Simulation summary

Ag2CuSn in P3m1; PBE+rVV10L; density of states within about 0.2 eV of the Fermi energy 0.345 states/eV per atom
NaHF2 in R-3m, -3.6% uniaxial strain along [0001]; GW (G0W0@PBE); calculated direct band gap 11.32 eV